First-principles data

PBE+D3(BJ) gives trigonal S$_3$SeSnV (space group P3m1, no. 156) a formation energy of -0.63 eV/atom.
DFT (r2SCAN) gives monoclinic Al$_3$Ga$_2$InN$_6$ (space group Cm, no. 8) (pressure: 16 GPa) (remark: doubtful) a hole mass (harmonic mean over directions) of 0.847 m_e.
MACE-MPA-0 (machine-learned potential) gives HfNbN2 (space group P3m1) (remark: doubtful: it relaxed to a cell whose proportions differ from the given one's by over 8%) a formation energy of -1.13 eV/atom.
DFT (PBEsol) predicts that orthorhombic Si$_4$Ti$_3$V (space group Pmmm, no. 47) (+2.4% [100] uniaxial strain) has a longest distance from Si to its first shell of neighbours of 2.811 Å and a mean transverse strain of -0.907 %.
DFT (r2SCAN) predicts that tetragonal Cd$_2$S$_2$SeZn (space group I$\bar{4}$m2, no. 119) ((001) in-plane biaxial strain of +1%) (remark: without LO-TO splitting) has a highest zone-center phonon of 293 cm-1.
DFT (PBEsol) gives monoclinic MnSe$_2$Zn (space group C2/m, no. 12) ((001) in-plane biaxial strain of +1%) a magnetic moment of 0.00 μB/atom.
PBE+D3(BJ) gives KTl2AsO4 (space group I-42m) (remark: doubtful: it includes the strain energy of another functional's geometry) a formation energy of -1.21 eV/atom.
DFT (PBEsol) predicts that SiC (space group P3m1) has a density of states within about 0.2 eV of the Fermi level of 0.316 states/eV per atom.